Simulation summary

| Crystal | Space group | Case | Functional | Remark | Vacuum work function [eV] |
|---|---|---|---|---|---|
| PdAl2 | Fm-3m, no. 225 | (110) facet, 6.2 Å film | r2SCAN | - | 4.50 |
| Zr5TaZn4 | P4/mmm, no. 123 | (110) facet, 7.1 Å film | r²SCAN+D3(BJ) | - | 4.12 |
| Ca2BiAs | P4/mmm, no. 123 | (110) facet, 12.5 Å film | HSEsol | - | 3.71 |
| ScSbTe | Pnma, no. 62 | (100) facet, 15.0 Å film | HSE06 | - | 4.85 |
| LaZnRhGe2 | I-4m2, no. 119 | (100) facet, 8.3 Å film | optB88-vdW | - | 3.66 |
| Au3Ag7 | C2/m | (110) surface, 7.8 Å film | PBEsol | - | 4.43 |
| Sc3Zn2In | P4/mmm, no. 123 | (101) facet, 9.5 Å film | r2SCAN | - | 3.64 |
| YZr4N4 | I4/m, no. 87 | (001) facet, 9.1 Å film | WC | - | 1.99 |
| BaGeAs | P-6m2 | (11-20) surface, 4.6 Å film | r²SCAN+SOC | - | 3.07 |
| WRu5Al4 | P4/mmm | (101) surface, 11.7 Å film | HSE06 | doubtful | 3.92 |
| Hf2VC3 | I4/mmm | (110) surface, 9.0 Å film | PBEsol | - | 3.86 |
| Hf2TiC2 | C2/m, no. 12 | (001) facet, 11.7 Å film | r²SCAN+SOC | - | 2.79 |